OFR2 gives neutral carbon at an interstitial site (C<sub>i</sub>) in MgIn<sub>5</sub>Se<sub>8</sub> (I-4m2) (28-atom cell, from the pure elements) (remark: doubtful: it includes the strain energy of another functional's geometry) a defect formation enthalpy ΔH<sub>f</sub> of 3.60 eV.
PBEsol gives a neutral tellurium-on-selenium antisite (TeSe) in ordered ZnSe<sub>0.4</sub>Te<sub>0.6</sub> (Imm2) (30-atom cell, from the pure elements) a defect formation enthalpy ΔH<sub>f</sub> of 0.52 eV.
HSE06 gives a neutral Sc interstitial in Sc2S3 (R-3) (30-atom cell, S-rich) (remark: doubtful: it includes the strain energy of another functional's geometry) a defect formation enthalpy ΔH<sub>f</sub> of 3.98 eV.
HSE06 gives a neutral Te vacancy (site 5 of 6) in a sheet of Bi5SbSe3Te6 (30-atom cell, from the pure elements) a defect formation enthalpy ΔH<sub>f</sub> of 1.74 eV.
r2SCAN gives a neutral lanthanum vacancy (VLa) (14-fold site) in ordered Mg<sub>0.75</sub>Zn<sub>0.25</sub>La (P4/mmm) (32-atom cell, from the pure elements) a defect formation enthalpy ΔH<sub>f</sub> of 1.77 eV.
HSE06 gives the neutral bismuth self-interstitial (Bi<sub>i</sub>) in CsMnBiCl<sub>6</sub> (P312) (27-atom cell, from the pure elements) (remark: doubtful: it includes the strain energy of another functional's geometry) a defect formation enthalpy ΔH<sub>f</sub> of 2.07 eV.
r2SCAN gives a neutral niobium vacancy (VNb) (site 3 of 3) in LiNb<sub>3</sub>O<sub>8</sub> (P1) (36-atom cell, from the pure elements) a defect formation enthalpy ΔH<sub>f</sub> of 13.53 eV.
rev-vdW-DF2 predicts that a neutral Pt interstitial in Sr2RuPt3Ge4 (P-4m2) (30-atom cell, from the pure elements) (remark: doubtful: it includes the strain energy of another functional's geometry) has a defect formation enthalpy ΔH<sub>f</sub> of 2.17 eV.
r2SCAN gives a neutral Ti vacancy in Ti2Rh9Zn (P4/mmm) (48-atom cell, from the pure elements) a defect formation enthalpy ΔH<sub>f</sub> of 4.79 eV.
r2SCAN predicts that a neutral tellurium-on-zinc antisite (TeZn) in CdZnSeTe (I2<sub>1</sub>2<sub>1</sub>2<sub>1</sub>) (32-atom cell, from the pure elements) has a defect formation enthalpy ΔH<sub>f</sub> of 2.99 eV.
rev-vdW-DF2 gives a neutral tantalum-on-platinum antisite (TaPt) in TaSn<sub>2</sub>Pt<sub>2</sub>Se<sub>10</sub> (P-3m1) (45-atom cell, from the pure elements) (remark: doubtful: it includes the strain energy of another functional's geometry) a defect formation enthalpy ΔH<sub>f</sub> of -0.49 eV.
PBEsol predicts that a neutral magnesium vacancy (VMg) in MgPt<sub>2</sub>Ga (I4/mmm) (32-atom cell, from the pure elements) has a defect formation enthalpy ΔH<sub>f</sub> of 1.70 eV.
r2SCAN+rVV10 predicts that a neutral molybdenum vacancy (VMo) (14-fold site) in Ti<sub>2</sub>TaMo<sub>6</sub> (C2/m) (27-atom cell, from the pure elements) has a defect formation enthalpy ΔH<sub>f</sub> of 3.82 eV.
r2SCAN+SOC predicts that a neutral Zr-on-In antisite (12-fold site) in ZrIrIn5 (P4/mmm) (28-atom cell, from the pure elements) (remark: doubtful: it includes the strain energy of another functional's geometry) has a defect formation enthalpy ΔH<sub>f</sub> of -0.49 eV.
PBEsol predicts that neutral copper at an interstitial site (Cu<sub>i</sub>) in GaAlAsSb (P-4m2) (32-atom cell, from the pure elements) has a defect formation enthalpy ΔH<sub>f</sub> of 1.42 eV.
r2SCAN gives a neutral iodine vacancy (VI) (site 2 of 3) in ordered Na<sub>0.8</sub>Li<sub>0.2</sub>I (R-3m) (30-atom cell, from the pure elements) a defect formation enthalpy ΔH<sub>f</sub> of 4.01 eV.